Simulation summary

Y2Pd2In in P4/mbm by r2SCAN, from the Fermi surface -> directionally averaged Drude plasma energy 3.58 eV
L12 Pt3Sn by r2SCAN, from the Fermi surface -> directionally averaged Drude plasma energy 2.36 eV
C15 TaV2 by r2SCAN, from the Fermi surface -> directionally averaged Drude plasma energy 3.29 eV
LiCu2P2 in I4/mmm by r2SCAN+rVV10, from the Fermi surface -> directionally averaged Drude plasma energy 4.92 eV
WFeP in Pnma by PBE, from the Fermi surface -> directionally averaged Drude plasma energy 2.09 eV
NbGeSb in P4/nmm by r2SCAN, from the Fermi surface -> directionally averaged Drude plasma energy 2.17 eV
La2Zn5Sn in Cmcm by r2SCAN+rVV10, from the Fermi surface -> directionally averaged Drude plasma energy 2.76 eV
Ti7Ru4Cu4 in I4/mmm by PBE, from the Fermi surface -> directionally averaged Drude plasma energy 2.89 eV
In10Pb3Te3 in P4/mmm by r2SCAN+rVV10, from the Fermi surface -> directionally averaged Drude plasma energy 5.25 eV
Cu20Ge19O30 in P2/m by r2SCAN, from the Fermi surface -> directionally averaged Drude plasma energy 3.73 eV
Ba2LaInN in Cmcm by r2SCAN, from the Fermi surface -> directionally averaged Drude plasma energy 2.49 eV
Rb2Mo3As3 in P-6m2 by r2SCAN+rVV10, from the Fermi surface -> directionally averaged Drude plasma energy 1.57 eV